Computed values

the gadolinium ruthenium iron germanide GdRu2Fe2Ge2 [Pnnm] was studied in PBE+U, where its a-axis length equals 7.310 angstrom, its unit-cell edge length b equals 7.623 angstrom and its lattice parameter c equals 3.918 angstrom.
Ga5AlN5P [P3m1] was studied in PET-OMAD-S (machine-learned potential), where its E_form equals -0.59 eV atom⁻¹.
Within GGA-PBEsol, intermetallic MnFe2Pd3Ni6 [Pm] (-0.75% [001] uniaxial strain) is found to have an a-axis length of 5.134 angstrom, a unit-cell edge length b of 3.633 angstrom, a lattice parameter c of 8.035 angstrom, a mass per unit volume of 9.770 g/cm3, an average nearest-neighbour interatomic distance of 2.481 angstrom and a shortest bond length from Pd to its first coordination sphere of 2.500 angstrom.
Within GGA-PBEsol, the lithium nickel indium antimonide LiNi6In3Sb3 [P-6m2] is found to have an average DOS within approximately ±0.4 eV of the Fermi level of 0.498 states/eV per atom.
TaPt2Se4Te2 [C2/m] was studied in GGA-PBE, where its average DOS within approximately ±0.2 eV of the Fermi level equals 0.681 states/eV per atom.
the tantalum niobium chromium carbide Ta4NbCrC4 [C2/m] was studied in PET-OMat-S (machine-learned potential), where its E_form equals -0.45 eV atom⁻¹.
Within GGA-PBEsol, ScInN2 [P4/mmm] is found to have an electron effective mass m* of 0.09 m0.
B1-MoN [Fm-3m] was studied in PBE+SOC, where its calculated electronic band gap equals 0.00 eV. In experiments on it, the band gap is 0 eV (B1, a metal, no gap).